## InNaLi₂I₄ (P2/m)
r2SCAN results
computed band gap: 2.4 eV

## Al4Se3S2 (C2/m), on the lattice of In4Se3S2
PBEsol results
computed band gap: 0.0 eV

## SiGe (R-3m), +1% biaxial strain in the (11-20) plane
HSE06 results
computed band gap: 0.8 eV
measured: Si0.5Ge0.5 (alloy, amorphous): optical gap 1.45 eV (film, hydrogenated a-Si,Ge:H, about 50 at.% Ge, glow discharge, Tauc plot)

## Ga3PAsSb (C2221)
HSE06 results
computed band gap: 1.3 eV